DFT results

## Al,Y-codoped m-ZrO2 (P21/c), 6.25% Al and 6.25% Y per cation site, compensating V_O on 3.12% of O sites, relaxed lattice parameters and positions (zero stress), one Zr28Al2Y2O62 SQS, no configurational averaging
hybrid DFT (HSE06) results
remark: not checked against measurements
calculated energy band gap (counting any defect levels): 5.19 eV

## monoclinic P21/c ZrO2, in-plane lattice fixed to the polar phase's (001) plane at -2% biaxial strain, most stable orientation of this phase
HSE06 on r2SCAN+rVV10 geometries results
remark: not checked against measurements
calculated energy band gap: 5.34 eV

## ZrO2 (polar orthorhombic Pca2₁) doped with Tm on 18.8% of the cation sublattice and charge-balanced by vacancies on 4.69% of O sites, relaxed lattice parameters and positions (zero stress), one Zr26Tm6O61 SQS, no configurational averaging
r2SCAN+rVV10 results
remark: not checked against measurements; the polar phase is strongly distorted; 4f levels left out
calculated energy band gap (counting any defect levels): 4.05 eV

## rock-salt-structured MgO with Mg-site Be substitution (1 in 16 f.u.), film orientation: (111), biaxial strain: 0%, SG: R3m
DD-PBE0 on r2SCAN+rVV10 geometries results
remark: not checked against measurements
calculated energy band gap: 7.93 eV

## HfO2 (polar orthorhombic Pca2₁) doped with Ba on 3.12% of the cation sublattice and charge-balanced by vacancies on 1.56% of O sites, coherent with the (001) plane of the polar phase at -2% biaxial strain, in its own most stable orientation, one SQS supercell (Hf31BaO63)
HSE06 on r2SCAN+rVV10 geometries results
remark: not checked against measurements
calculated energy band gap (counting any defect levels): 5.64 eV

## Al-doped t-HfO2 (P42/nmc, 6.25% cation substitution, 1.56% of O sites vacant for charge compensation, dopants filling successive cation planes normal to the polar-phase c axis), Hf30Al2O63 supercell, cell shape and volume relaxed to zero stress
HSE06 on r2SCAN+rVV10 geometries results
remark: not checked against measurements; the tetragonal cell is distorted, and is tetragonal only on average
calculated energy band gap (counting any defect levels): 5.96 eV

## Sc-doped, O-deficient tetragonal HfO2 (P42/nmc) with Sc on 18.8% of cation sites and compensating vacancies on 4.69% of O sites, relaxed lattice parameters and positions (zero stress), one Hf26Sc6O61 SQS, no configurational averaging
HSE06 on r2SCAN+rVV10 geometries results
remark: not checked against measurements; the tetragonal cell is distorted, and is tetragonal only on average; nearer to cubic than to tetragonal
calculated energy band gap (counting any defect levels): 5.93 eV

## tetragonal (P42/nmc) Hf0.25Zr0.75O2 with Ca on 3.12% of the cation sites and compensating vacancies on 1.56% of the O sites, stress-free, one quasi-random Zr24Hf7CaO63 cell
hybrid DFT (HSE06) results
remark: not checked against measurements
calculated energy band gap (counting any defect levels): 5.58 eV

## HfO2 (polar orthorhombic Pca2₁) doped with Mg on 3.12% of the cation sublattice and charge-balanced by vacancies on 1.56% of O sites, (111)-oriented film at +3% epitaxial strain, biaxial, one Hf31MgO63 special quasirandom structure, uniform switching in which polar layers become spacers and vice versa
HSE06 on r2SCAN+rVV10 geometries results
remark: another path to the same state is lower
calculated energy band gap (at the transition state): 5.59 eV

## rock-salt Al0.67Sc0.33N co-doped with 2.08 at.% Mg and 2.08 at.% Hf (cation basis), relaxed lattice parameters and positions (zero stress), one Al30Sc16HfMgN48 SQS, no configurational averaging
r2SCAN+rVV10 results
remark: the same calculation in HSE06 missed its lab check
calculated energy band gap (counting any defect levels): 1.66 eV

## tetragonal (P42/nmc) HfO2 co-doped with 6.25 at.% Lu and 6.25 at.% Ta (cation basis), relaxed lattice parameters and positions (zero stress), one Hf28Lu2Ta2O64 SQS, no configurational averaging
HSE06 on r2SCAN+rVV10 geometries results
remark: not checked against measurements; the tetragonal cell is distorted, and is tetragonal only on average
calculated energy band gap (counting any defect levels): 5.54 eV

## monoclinic P21/c HfO2, in-plane lattice fixed to the polar phase's (001) plane at +2% biaxial strain, most stable orientation of this phase
HSE06 on r2SCAN+rVV10 geometries results
remark: not checked against measurements
calculated energy band gap: 5.70 eV

## polar orthorhombic (Pca21) ZrO2 with Y on 6.25% of the cation sites and Nb on 6.25% of the cation sites, biaxially strained (-2%) (001) film, single Zr28Y2Nb2O64 SQS, coherent polarization reversal through the tetragonal structure
HSE06 on r2SCAN+rVV10 geometries results
calculated energy band gap (at the transition state): 4.80 eV

## Pca2₁ ZrO2 with 6.25% Ce on the cation sites, coherent with the (111) plane of the polar phase at -1% biaxial strain, in its own most stable orientation, one SQS supercell (Zr30Ce2O64)
DFT (r2SCAN) results
remark: not checked against measurements
calculated energy band gap (counting any defect levels): 2.36 eV

## w-GaN:Dy with Dy at 33.3% of cation sites, unstressed, one Ga32Dy16N48 SQS, +P to −P along the lowest unconstrained path located, 48 f.u. switched
HSE06 on r2SCAN+rVV10 geometries results
remark: 4f levels left out
calculated energy band gap (at the transition state): 2.62 eV

## the 180° domain wall on (21-30) in wurtzite SiC, an IDB* with a kink every 2½ cells, whose step moves those kinks, at -2% biaxial strain across the polar axis
HSE06 on r2SCAN+rVV10 geometries results
remark: not checked against measurements; small changes of the gap are unreliable
calculated energy band gap (of a single domain, on the supercell's k-mesh): 2.96 eV
calculated energy band gap (with the walls, on the supercell's k-mesh): 3.10 eV
ΔE_VBM relative to a single domain: -0.03 eV
conduction-band edge shift relative to a single domain: 0.10 eV

## polar orthorhombic (Pca21) ZrO2 with Gd on 6.25% of the cation sites and compensating vacancies on 1.56% of the O sites, (111) film at +1% biaxial strain, one quasi-random Zr30Gd2O63 cell, uniform polarization reversal with oxygen crossing the cation planes, through Pbcm
HSE06 on r2SCAN+rVV10 geometries results
remark: 4f levels left out
calculated energy band gap (at the transition state): 4.62 eV

## monoclinic (P21/c) HfO2 with Ti on 6.25% of the cation sites, clamped to the polar phase's (111) plane at -1% biaxial strain, in its own lowest orientation, one quasi-random Hf30Ti2O64 cell
HSE06 on r2SCAN+rVV10 geometries results
remark: not checked against measurements; the monoclinic phase is strongly distorted
calculated energy band gap (counting any defect levels): 4.96 eV

## a parallel bilayer of HfS2 in AbC AbC stacking, sites lettered from the bottom, anions in capitals
DFT (LDA) results
remark: not checked against measurements
calculated energy band gap: 0.88 eV

## Ba-doped antipolar orthorhombic Pbca HfO2 with 9.38% Ba on the cation sites and 4.69% charge-compensating O vacancies on the O sites, relaxed lattice parameters and positions (zero stress), one Hf29Ba3O61 SQS, no configurational averaging
DFT (r2SCAN) results
remark: not checked against measurements
calculated energy band gap (counting any defect levels): 4.30 eV

## antiparallel-stacked PtSe2 bilayer in the AbC AcB configuration, under a normal load of 4 GPa, stacking sequence read from the bottom, uppercase = anion
r2SCAN+rVV10 results
remark: not checked against measurements
calculated energy band gap: 0.58 eV

## monoclinic (P21/c) Hf0.5Zr0.5O2 with Al on 6.25% of the cation sites, compensating vacancies on 1.56% of the O sites and uncompensated vacancies on 3.12% of the O sites, stress-free, one quasi-random Hf15Zr15Al2O61 cell
HSE06 on r2SCAN+rVV10 geometries results
remark: not checked against measurements
calculated energy band gap (counting any defect levels): 1.74 eV

## HfO2 (polar orthorhombic Pca2₁) doped with La on 12.5% of the cation sublattice and charge-balanced by vacancies on 3.12% of O sites, (001) film, biaxial strain ε = -2%, one quasi-random cation arrangement in a Hf28La4O62 cell
r2SCAN+rVV10 results
remark: not checked against measurements; the polar phase is strongly distorted
calculated energy band gap (counting any defect levels): 4.41 eV

## anatase TiO2 supercell of 16 formula units with 1 O replaced by N and 1 H added interstitially, unstressed, most stable arrangement identified, Pm space group
HSE06 on r2SCAN+rVV10 geometries results
remark: not checked against measurements
calculated energy band gap: 3.40 eV

## O-doped wurtzite Ga0.75Sc0.25N with O on 6.25% of anion sites and charge-compensating vacancies on 2.08% of cation sites, relaxed lattice parameters and positions (zero stress), one Ga35Sc12N45O3 SQS, no configurational averaging
r2SCAN+rVV10 results
remark: the same calculation in HSE06 missed its lab check
calculated energy band gap (counting any defect levels): 2.17 eV

## polar orthorhombic (Pca21) Hf0.5Zr0.5O2 with La on 12.5% of the cation sites and W on 6.25% of the cation sites, relaxed lattice parameters and positions (zero stress), one Hf13Zr13La4W2O64 SQS, no configurational averaging
DFT-PBEsol results
remark: not checked against measurements
calculated energy band gap (counting any defect levels): 2.50 eV

## ZrO2 (polar orthorhombic Pca2₁) doped with La on 6.25% of the cation sublattice and charge-balanced by vacancies on 1.56% of O sites, (001) film, biaxial strain ε = +1%, one quasi-random cation arrangement in a Zr30La2O63 cell
HSE06 on r2SCAN+rVV10 geometries results
remark: not checked against measurements
calculated energy band gap (counting any defect levels): 4.87 eV

## zinc blende Al0.67Sc0.33N with Mg on 18.8% of the cation sites and compensating vacancies on 6.25% of the N sites, stress-free, one quasi-random Al23Sc16Mg9N45 cell
HSE06 on r2SCAN+rVV10 geometries results
remark: this method missed its lab check
calculated energy band gap (counting any defect levels): 2.12 eV

## rock salt ZnO with uncompensated vacancies on 2.08% of the O sites, Zn48O47 supercell, cell shape and volume relaxed to zero stress
DFT (r2SCAN) results
remark: the same calculation in HSE06 missed its lab check
calculated energy band gap (counting any defect levels): 1.11 eV

## hexagonal wurtzite ZnO with 2.08% anion-site S doping, Zn48O47S supercell, cell shape and volume relaxed to zero stress
DFT-PBEsol results
remark: the same calculation in HSE06 missed its lab check
calculated energy band gap (counting any defect levels): 0.70 eV

## rutile modification of TiO2, film orientation: (111), biaxial strain: +1%, SG: C2/c
DD-PBE0 on r2SCAN+rVV10 geometries results
remark: not checked against measurements; its symmetry isn't settled
calculated energy band gap: 3.03 eV

## AbA/BaB/AcA/CaC-stacked 4-layer WS2, atomic planes listed from the bottom, A/B/C for anions and a/b/c for cations
rev-vdW-DF2 with spin-orbit coupling results
remark: not checked against measurements
calculated energy band gap: 1.01 eV